We ran DD-PBE0 on substitutional N at the O site in a-InGaZnO with In:Ga:Zn = 1:3:2 (3-fold O site, pre-defect distances 1.86/1.89 Å to Ga and 2.19 Å to In) (remark: a learned potential made the glass; not checked against measurements, and a related check on crystals missed; one site in one model; includes a lasting rearrangement of the glass) and found that its transition level ε(+1/-1) measured down from the CBM is 1.75 eV and its transition level ε(+1/-1) measured from the VBM is 2.21 eV.
When interstitial O in amorphous In-Zn oxide (In:Zn = 1:3) (mean over sites) is calculated with DD-PBE0 (remark: a learned potential made the glass; not checked against measurements, and a related check on crystals missed), the transition level ε(0/-2) measured down from the CBM is 0.86 eV and the transition level ε(0/-2) measured from the VBM is 1.90 eV.
We ran DD-PBE0 on N-doped amorphous In-Zn-O (one N_O, In:Zn = 1:2) (O site, first shell in the undefected cell: 2 Zn at 1.95, 2.03 Å + 2 In at 2.12, 2.51 Å) (remark: a learned potential made the glass; not checked against measurements, and a related check on crystals missed; a single hole may be bound too weakly; one site in one model) and found that its transition level ε(0/-1) measured down from the CBM is 0.70 eV and its transition level ε(0/-1) measured from the VBM is 2.21 eV.
When substitutional N at the O site in a-InGaZnO with In:Ga:Zn = 4:1:1 (3-fold O site, pre-defect distances 1.85/1.87 Å to Ga and 2.13 Å to In) is calculated with HSE (remark: a learned potential made the glass; not checked against measurements, and a related check on crystals missed; the RPA puts such levels lower in energy; one site in one model), the transition level ε(+1/-1) measured down from the CBM is 0.66 eV.
We ran HISS on N on O's site in amorphous In-Zn oxide (In:Zn = 2:1) (at an O site originally bonded to In at 2.09 Å, In at 2.22 Å, In at 2.25 Å, Zn at 2.47 Å) (remark: a learned potential made the glass; not checked against measurements, and a related check on crystals missed; a single hole may be bound too weakly; one site in one model) and found that its transition level ε(+1/0) measured down from the CBM is -0.67 eV and its transition level ε(+1/0) measured from the VBM is 3.42 eV.
When an interstitial O2 in amorphous InGaZnO_x (In:Ga:Zn = 1:3:6) (site beside a cavity, triplet O2 when q = 0, no metal–O bond at either end) is calculated with HISS (remark: a learned potential made the glass; not checked against measurements, and a related check on crystals missed; one site in one model), the transition level ε(0/-2) measured down from the CBM is 0.89 eV, the transition level ε(0/-1) measured down from the CBM is 0.73 eV and the transition level ε(-1/-2) measured down from the CBM is 1.04 eV.
When two H sitting in one O vacancy of amorphous In-Ga-Zn oxide having In:Ga:Zn = 1:4:1 (site mean) is calculated with DD-PBE0 (remark: a learned potential made the glass; not checked against measurements), the transition level ε(+2/0) measured down from the CBM is 0.31 eV and the EC − ε(+2/0) after any downhill hop in each charge state is 0.37 eV.
We ran DD-PBE0 on F_O in a-Ga2O3 (at the position of a host O atom formerly bound to Ga (1.90 Å), Ga (1.90 Å) and Ga (1.98 Å)) (remark: a learned potential made the glass; not checked against measurements; one site in one model) and found that its transition level ε(+1/-1) measured down from the CBM is 0.54 eV.
When N on O's site in amorphous In-Ga-Zn oxide (In:Ga:Zn = 5:1:3) (at an O site originally bonded to Ga at 1.79 Å, Zn at 1.88 Å, In at 2.10 Å) is calculated with HSE06 (relaxed in HSE06) (remark: a learned potential made the glass; not checked against measurements, and a related check on crystals missed; one site in one model), the transition level ε(+1/0) measured down from the CBM is 0.04 eV, the transition level ε(0/-1) measured down from the CBM is -0.08 eV, the transition level ε(+1/-1) measured from the VBM is 2.14 eV, the transition level ε(+1/0) measured from the VBM is 2.08 eV and the transition level ε(0/-1) measured from the VBM is 2.20 eV.
When interstitial O2 in amorphous Ga-Zn-O (Ga:Zn = 5:1) (site beside a cavity, triplet O2 when q = 0, no metal–O bond at either end) is calculated with HSE (remark: a learned potential made the glass; not checked against measurements, and a related check on crystals missed; one site in one model), the transition level ε(0/-2) measured down from the CBM is 0.94 eV, the transition level ε(0/-1) measured down from the CBM is 0.97 eV and the transition level ε(-1/-2) measured down from the CBM is 0.92 eV.
When substitutional N at the O site in a-InGaZnO with In:Ga:Zn = 3:1:2 (O site, original bond lengths Ga–O 1.88 Å, Zn–O 1.98 Å, In–O 2.11 and 2.27 Å) is calculated with r²SCAN (remark: a learned potential made the glass; not checked against measurements, and a related check on crystals missed; a single hole may be bound too weakly; one site in one model; may include the glass's own relaxation; a lower form of another sort isn't counted), the transition level ε(+1/0) measured down from the CBM is 0.49 eV, the transition level ε(0/-1) measured down from the CBM is 1.06 eV, the transition level ε(+1/0) measured from the VBM is 0.58 eV and the transition level ε(0/-1) measured from the VBM is 0.01 eV.
When amorphous indium zinc oxide (In:Zn = 5:1 in atomic ratio) with interstitial oxygen (peroxo species when q = 0, r(O–In) = 2.19, 2.20, 2.64 Å and, for the partner atom, r(O′–In) = 2.13, 2.29 Å) is calculated with HSE06 (relaxed in HSE06) (remark: a learned potential made the glass; not checked against measurements, and a related check on crystals missed; the RPA puts such levels lower in energy; one site in one model; includes a lasting rearrangement of the glass), the transition level ε(0/-2) measured down from the CBM is 0.28 eV.